First-principles data

formula & symmetry & system & experiment & method & remark & ΔH_f [eV atom⁻¹] \\
\hline
MnVCrO4 & C2/c & - & - & PBE+U & - & -2.38 \\
Sc2LuAlO6 & R3, no. 146 & - & - & MACE-MPA-0 (machine-learned potential) & - & -3.53 \\
BaAu3Ga4 & P4/mmm, no. 123 & - & - & RPBE & - & -0.45 \\
Mo2S3Se & P-6m2, no. 187 & P-6m2 configuration, 15% heteroatomic pairs & - & r2SCAN & doubtful: it includes the strain energy of another functional's geometry & -0.90 \\
zinc blende SiGe & - & - & - & AM05 & doubtful: it includes the strain energy of another functional's geometry & 0.02 \\
Mg3CuO4 & P2/m, no. 10 & - & - & LDA & doubtful: it includes the strain energy of another functional's geometry & -2.27 \\
SnSi2GeO8 & C2, no. 5 & - & - & r2SCAN & - & -2.32 \\
NbFeSb half-Heusler & - & - & - & r2SCAN+rVV10 & - & -0.27 \\
B6NSb5 & P3m1 & - & - & PET-OMat-S (machine-learned potential) & - & 0.58 \\
TiSnSe4 & Imma, no. 74 & - & - & PBE & - & -0.67 \\
SnNb2S6 & - & sheet & - & PET-MAD-S 1.6 (machine-learned potential) & - & -0.86 \\
Cu2TiPd & P4/mmm & - & - & PBEsol & - & -0.13 \\
GaAl5P3As3 & P3m1, no. 156 & - & - & PBEsol & - & -0.47 \\
AlGa3As4 & Cm, no. 8 & Cm configuration, 46% heteroatomic pairs & - & PBE+D3(BJ) & doubtful: it includes the strain energy of another functional's geometry & -0.31 \\
Sn2ZrTiO6 & P4mm, no. 99 & - & - & LAK & doubtful: it includes the strain energy of another functional's geometry & -2.62 \\
BaCaF2Cl2 & P4mm & - & - & SevenNet-0 (machine-learned potential) & - & -3.21 \\
Fe2CoNi & P4/mmm & - & - & PBE & - & 0.00 \\
Ag9InSnBi & P3m1 & - & - & PBE & - & 0.01 \\
CuInTe2 & P3m1 & - & CuInTe2 (I-42d): formation enthalpy = -107.1 kJ/mol, or -0.2775 eV/atom & LDA & - & -0.16 \\
CdMg3S2Se2 & P3m1 & - & - & PBEsol & - & -1.13 \\
CoNiP2 & P4/mmm, no. 123 & - & - & r2SCAN & doubtful: it includes the strain energy of another functional's geometry & 0.10 \\
Mn6InGaC2 & P4/mmm, no. 123 & - & - & MACE-MPA-0 (machine-learned potential) & - & -0.13 \\
K4P3 & Cmcm, no. 63 & - & - & PET-OMat-S (machine-learned potential) & - & -0.39 \\
NbTi2MoS8 & P-6m2, no. 187 & - & - & MS2 & doubtful: it includes the strain energy of another functional's geometry & -1.09 \\